Calculations on BaSrZr2O6 (barium strontium zirconium oxide) in Imm2, No. 44 with LDA (remark: doubtful) yield a directionally averaged hole effective mass (harmonic mean) of 2.515 m0.
Calculations on Mg3BN3 in P4/mmm with r²SCAN (remark: doubtful) yield a directionally averaged hole effective mass (harmonic mean) of 0.836 m0.
Calculations on InGaAl4Te6 (indium gallium aluminum telluride) in Cm, No. 8 with r2SCAN+D4 yield a directionally averaged hole effective mass (harmonic mean) of 0.499 m0 and an enthalpy of mixing ΔH_mix from the C2/m end members GaAl2Te3 and InAl2Te3 of 3.006 meV atom⁻¹.
With PBEsol, we obtain for MgCd2WN4 (magnesium cadmium tungsten nitride) in I-42m, No. 121 a directionally averaged hole effective mass (harmonic mean) of 2.892 m0, a Hill shear modulus of 44.53 GPa, an aggregate Young's modulus Y (VRH) of 119.9 GPa, a second-order elastic constant C11 of 169.9 GPa and a second-order elastic constant C12 of 105.0 GPa.
Calculations on Rb2PoI6 in I4/m, No. 87 with r²SCAN (remark: doubtful) yield a directionally averaged hole effective mass (harmonic mean) of 1.002 m0.
Calculations on Y3BiSe4F4 in P3m1, No. 156 with HSE06+D3(BJ) yield a directionally averaged hole effective mass (harmonic mean) of 0.653 m0, a Hill shear modulus of 43.29 GPa, an aggregate Young's modulus Y (VRH) of 110.1 GPa, a second-order elastic constant C11 of 174.9 GPa, a second-order elastic constant C12 of 88.70 GPa and a second-order elastic constant C13 of 37.09 GPa.
With PBEsol+D3(BJ), we obtain for Na2La2Se3S in Cm a directionally averaged hole effective mass (harmonic mean) of 0.929 m0 and an enthalpy of mixing ΔH_mix from the R-3m end members NaLaSe2 and NaLaS2 of 2.825 meV atom⁻¹.
Calculations on TiW2O8 (titanium tungsten oxide) in P-3m1, No. 164 with r2SCAN+D3(BJ) yield a directionally averaged hole effective mass (harmonic mean) of 3.722 m0.
Calculations on CaSnSe2 (calcium tin selenide) in R-3m, No. 166 with PBEsol yield a directionally averaged hole effective mass (harmonic mean) of 0.243 m0, a Hill shear modulus of 30.06 GPa, an aggregate Young's modulus Y (VRH) of 75.95 GPa, a second-order elastic constant C11 of 88.39 GPa and a second-order elastic constant C12 of 27.61 GPa.
With TPSS, we obtain for SrCd2C3N6 in C2/m, No. 12 a directionally averaged hole effective mass (harmonic mean) of 1.248 m0.
With PBEsol, we obtain for MgHgSiGeAs4 in I-4, No. 82 (remark: doubtful: the gap is so narrow that the bands may be inverted) a directionally averaged hole effective mass (harmonic mean) of 0.072 m0.
Calculations on NaSeO4 in P-1, No. 2 with PBEsol (remark: doubtful) yield a directionally averaged hole effective mass (harmonic mean) of 7.719 m0.